Calculated properties

crystal; functional; remark; result; experiment
Ni(110) [Fm-3m]/LiAlGe(110) [F-43m] stack; r2SCAN+rVV10 with HSE06 band edges; this method failed a lab check: a barrier's change between two metals on one substrate; "electron Schottky barrier 0.307 eV; hole Schottky barrier 0.0175 eV"; -
Al(111) [Fm-3m]/BaMg2Sb2(0001) [P-3m1] stack, lattice match 3; r2SCAN+rVV10 with HSE06 band edges; this method failed a lab check: a barrier's change between two metals on one substrate; "electron Schottky barrier 0.512 eV; hole Schottky barrier 0.654 eV"; -
P63/mmc Mg(0001) on F-43m ScAuSn(100); r2SCAN+rVV10 with HSE06 band edges; this method failed a lab check: a barrier's change between two metals on one substrate; "electron Schottky barrier 0.260 eV; hole Schottky barrier -0.105 eV"; -
Hf(0001) [P63/mmc]/CaGa4O7(100) [C2/c] stack; r2SCAN+rVV10 with HSE06 band edges; this method failed a lab check: a barrier's change between two metals on one substrate; "electron Schottky barrier 0.0391 eV; hole Schottky barrier 4.45 eV"; -
Ta3AlC2(0001) [P63/mmc]/Rb2HgO2(001) [I4/mmm] stack; r2SCAN+rVV10 with HSE06 band edges; this method failed a lab check: a barrier's change between two metals on one substrate; "electron Schottky barrier 2.64 eV; hole Schottky barrier 0.749 eV"; -
Rh(001) on HfO2(101) (tetragonal zirconia structure); r2SCAN+rVV10 with HSE06 band edges; -; electron Schottky barrier 2.88 eV; -
Cmcm ZrSi2(010) on Im-3 IrAs3(100); r2SCAN+rVV10 with HSE06 band edges; this method failed a lab check: a barrier's change between two metals on one substrate; "electron Schottky barrier 1.04 eV; hole Schottky barrier -0.308 eV"; -
Y2C(0001) [R-3m]/InGaSb2(112) [P-4m2] [zincblende (110)] stack; r2SCAN+rVV10 with HSE06 band edges; this method failed a lab check: a barrier's change between two metals on one substrate; "electron Schottky barrier -0.0433 eV; hole Schottky barrier 0.156 eV"; -
IrO2 in contact with InAlP2(110); r2SCAN with HSE06 band edges; "this method failed a lab check: a barrier's change between two contacts on one III–V crystal; this method failed a lab check: a barrier's change between two nitrides or other such compounds on Si or Ge"; "electron Schottky barrier 1.75 eV; hole Schottky barrier 0.486 eV"; -
monolayer WSi2N4 on Fe(110); r2SCAN+rVV10 with HSE06 band edges; this method failed a lab check: a barrier's change between two contacts, against spectra; "electron Schottky barrier 0.936 eV; hole Schottky barrier 1.76 eV"; -
Nb3B2(110) [P4/mbm]/Y2SiO5(20-1) [C2/c] stack; r2SCAN+rVV10 with HSE06 band edges; this method failed a lab check: a barrier's change between two metals on one substrate; "electron Schottky barrier 1.75 eV; hole Schottky barrier 4.81 eV"; -
Ti5Se4(110) [I4/m]/AlInAs2(100) [P-4m2] [zincblende (110)] stack; r2SCAN+rVV10 with HSE06 band edges; this method failed a lab check: a barrier's change between two metals on one substrate; "electron Schottky barrier 0.669 eV; hole Schottky barrier 0.729 eV"; -
amorphous La0.6Y0.4O1.5/4H-SiC; r2SCAN with hybrid band edges; "a learned potential made the glass; this method failed a lab check: barrier for electrons"; CBO (insulator − the semiconductor) 0.0390 eV; -
P-3m1 Co2AlSi2(01-11) on P-4m2 InGaSb2(100) [zincblende (110)]; r2SCAN+rVV10 with HSE06 band edges; this method failed a lab check: a barrier's change between two metals on one substrate; "electron Schottky barrier 0.0657 eV; hole Schottky barrier 0.0468 eV"; -
In on Ge(111); r2SCAN with HSE06 band edges; -; "electron Schottky barrier 0.715 eV; hole Schottky barrier -0.0625 eV"; In on Ge: Schottky barrier for electrons 0.64 eV (300 K, n-type, highest reported value)
P63/mmc NiSb(0001) on R-3m TlErS2(0001); r2SCAN+rVV10 with HSE06 band edges; "this method failed a lab check: a barrier's change between two metals on one substrate; 4f levels left out"; "electron Schottky barrier 0.336 eV; hole Schottky barrier 1.48 eV"; -